First-principles data

Crystal; Case; Method; Bader charge of one O atom 1.2 Å from the defect center [e]; Bader charge of one O atom 1.4 Å from the defect center [e]; Bader charge of one O atom 2.5 Å from the defect center [e]; Bader charge of one O atom 2.7 Å from the defect center [e]; Bader charge of one O atom 2.8 Å from the defect center [e]; Bader charge of one O atom 2.9 Å from the defect center [e]
monoclinic hafnium oxide; Nb_{Hf}-In_{Hf}, charge state 0; r²SCAN; -1.19; -1.31; -1.28; -1.31; -1.33; -1.31